Simulation summary

PBEsol predicts that Sr3Nb2TiO9 [P-3m1] (-0.75% uniaxial strain along [0001]) has a mean transverse strain ε_trans of 0.240 %. PBEsol gives WMo7N8 [P-6m2] (+0.5% uniaxial strain along [0001]) a mean transverse strain ε_trans of -0.118 %. PBE predicts that Ruddlesden–Popper Li2SrNb2O7 [I4/mmm] (+1% uniaxial strain along [001]) has a mean transverse strain ε_trans of -0.160 %. PBEsol predicts that ordered CdS0.6Se0.4 [R3m] (+0.75% uniaxial strain along [0001]) has a mean transverse strain ε_trans of -0.237 %. r²SCAN gives LaIrGe [I4_1md] (+1.6% uniaxial strain along [001]) a mean transverse strain ε_trans of -0.723 %. PBE gives Fe2Co3Ni2 [I4mm] (+3.6% uniaxial strain along [110]) a mean transverse strain ε_trans of -1.406 %. PBE+D3(BJ) gives brucite-type H2CdO2 (-0.5% uniaxial strain along [0001]) a mean transverse strain ε_trans of 0.072 %. PBEsol predicts that CuSnF6 [R-3] (-2% uniaxial strain along [0001]) has a mean transverse strain ε_trans of 1.280 %. PBEsol gives LaFeSi [P4/nmm] (-4.5% uniaxial strain along [001]) a mean transverse strain ε_trans of 0.741 %. PBE+D3(BJ) predicts that ZrSeTe [P-6m2] (-1% uniaxial strain along [11-20]) has a mean transverse strain ε_trans of 0.384 %. PBE gives Hf2N [P42/mnm] (+2% uniaxial strain along [001]) a mean transverse strain ε_trans of -0.433 %. PBE predicts that α-Si3N4 (-2.4% uniaxial strain along [11-20]) has a mean transverse strain ε_trans of 0.589 %. PBEsol predicts that famatinite-type Cu3AsSe4 (+1.5% uniaxial strain along [001]) has a mean transverse strain ε_trans of -0.595 %. PBE predicts that Cr5B3 [I4/mcm] (-3.6% uniaxial strain along [001]) has a mean transverse strain ε_trans of 0.912 %. r²SCAN gives SnSi2CGe2 [P3m1] (-3% uniaxial strain along [0001]) a mean transverse strain ε_trans of 0.579 %. r²SCAN predicts that ordered Sn0.25Ge0.75 [P6_3mc] (+3% uniaxial strain along [0001]) has a mean transverse strain ε_trans of -0.453 %. PBE gives TiNb2CN2 [I4mm] (+1.6% uniaxial strain along [001]) a mean transverse strain ε_trans of -0.252 %. PBE gives CoPd [R-3m] (+2.25% uniaxial strain along [0001]) a mean transverse strain ε_trans of -0.487 %. PBE gives GdCuSn [P6_3mc] (+1% uniaxial strain along [1-100]) a mean transverse strain ε_trans of -0.277 %. PBEsol predicts that Cd3MnAs2I2 [P3m1] (+1% uniaxial strain along [1-100]) has a mean transverse strain ε_trans of -0.364 %. PBE gives TaGeSi [I4mm] (+2% uniaxial strain along [110]) a mean transverse strain ε_trans of -0.207 %. r²SCAN gives ordered ZnSe0.5Te0.5 [R3m] (+3% uniaxial strain along [0001]) a mean transverse strain ε_trans of -0.732 %. PBEsol predicts that alpha-B [R-3m] (+3% uniaxial strain along [1-100]) has a mean transverse strain ε_trans of -0.370 %. PBE gives NiAs-type FeO (+1.5% uniaxial strain along [11-20]) a mean transverse strain ε_trans of -0.516 %.